Computed values

As measured, CdSb (Pbca) has a band gap of 0.45 eV (298 K). With GGA-PBE, we obtain for CdSb (cadmium antimonide) (No. 225) a calculated Eg of 0.00 eV.

With r2SCAN+rVV10, we obtain for HfZrMn4 (P63mc) (spins ferromagnetic) a calculated Eg of 0.00 eV.